First-principles data

crystal; space group; case; theory; remark; calculated gap between the highest occupied and lowest unoccupied levels [eV]
AgAs2Ga3Se2; P-4m2, No. 115; mercury substituting for silver (HgAg), site fraction 1/4; BEEF-vdW; -; 0.000
AsGa4PSb2; Amm2, No. 38; neutral phosphorus self-interstitial (P_i), 32 atoms per supercell; r2SCAN+D4; -; 0.024
As2Ga4PSb; Amm2, No. 38; neutral arsenic-site vacancy (VAs), 32 atoms per supercell; DFT-PBEsol; -; 0.000
kesterite Cu2S4SnZn; -; gold substituting for copper (AuCu) (site 2 of 2), site fraction 1/8; DFT-HSE06; -; 1.233
O5Ta2; Pmmn, No. 59; platinum substituting for tantalum (PtTa), dopant: Pt, 25%; DFT-r2SCAN; doubtful: the moment doesn't fit the electron count, so bands are partly filled on this k-mesh; 0.000
ReOF2; -; neutral O vacancy in a sheet, 32-atom cell; HISS; -; 0.691
Cs3K2RbSb2; P3m1, No. 156; barium substituting for potassium (BaK) (site 1 of 2), site fraction 1/8; DFT-PBEsol; doubtful: the moment doesn't fit the electron count, so bands are partly filled on this k-mesh; 0.000
TiPdSi; Pnma; Mg substituting for Ti, 1 in 8; DFT (LDA); -; 0.000
Ge3Si4Sn5; P3m1, No. 156; -; DFT-HSE06; -; 0.034
AlAs4In3; Pm, No. 6; neutral aluminum-site vacancy (VAl) (site 1 of 2), 32 atoms per supercell; DFT-PBEsol; -; 0.000
As4In5Sb; Cm, No. 8; neutral arsenic-site vacancy (VAs) (site 1 of 2), 30 atoms per supercell; vdW-DF-C09; -; 0.000
BiO5SrV; P-1, No. 2; fluorine substituting for oxygen (F_O) (site 3 of 5), site fraction 1/20; DFT-r2SCAN; -; 0.399